DFT results

KTlSe2 [I4/mcm] / PBE / net magnetic moment 0.0 μB/atom
γ′-TaCo3 / PBE / shear modulus 141.3 GPa / Young's modulus 356 GPa